According to LDA, Cu$_3$Co$_3$FeW [P-4m2] has a net magnetic moment μ of 0.49 μ_B/atom.
At the PBE+U level, Li5Mn2Fe5O12 [C2] shows a net magnetic moment μ of 0.04 μ_B/atom.
According to revTPSS, MnTe (manganese(II) telluride) [P6$_3$/mmc] has a net magnetic moment μ of 1.09 μ_B/atom.
According to r2SCAN, Fe$_2$BSb [P2$_1$] ((001) biaxial strain, ε = +1.5%) has a net magnetic moment μ of 1.03 μ_B/atom.
At the PBEsol level, RuNi [P4/mmm] (lattice fixed to that of NiFe) shows a net magnetic moment μ of 0.00 μ_B/atom.
According to r2SCAN+rVV10, MnAl [P4/mmm] (remark: not the ground state; doubtful: it relaxed to a cell whose proportions differ from the given one's by over 8%) has a net magnetic moment μ of 0.00 μ_B/atom.
At the r2SCAN level, PdCo [P-6m2] shows a net magnetic moment μ of 1.16 μ_B/atom. Experiment gives PdCo (Fm-3m) a saturation moment per atom of 1.16 μB (extrapolated to 0 K and infinite field, magnetic induction).
According to rev-vdW-DF2, MnPbCl6 [R3] (on the lattice of MnGeCl6) has a net magnetic moment μ of 0.38 μ_B/atom.